Computed values

When AuCu3-type ThSn3 (No. 221) is calculated with r2SCAN+rVV10, the modulus of rigidity (G) is 32 GPa and the elastic modulus (E) is 84 GPa.

When CuHgInTe3 (No. 20) is calculated with r2SCAN+rVV10, the modulus of rigidity (G) is 18 GPa and the elastic modulus (E) is 49 GPa.

When LiPdSb (No. 194) is calculated with PBEsol, the modulus of rigidity (G) is 17 GPa and the elastic modulus (E) is 49 GPa.

When Cs4K2CuSi2O8 (No. 136) is calculated with r2SCAN, the modulus of rigidity (G) is 17 GPa and the elastic modulus (E) is 44 GPa.